[r²SCAN] Mo4RuB4 [C2/m]: E_f = -0.43 eV atom⁻¹